{"compound": "NbS2H", "system": "point defect Te_S in a sheet, 1 in 18", "method": "HSE06 hybrid DFT", "remark": "doubtful", "electron affinity χ [eV]": 4.04}
{"compound": "GaTi2Ge3", "space_group": "Amm2", "system": "(110) slab, 7.7 Å film", "method": "r²SCAN+SOC", "density of states N(E) averaged over approximately E_F ± 0.2 eV [states/eV per atom]": 0.493}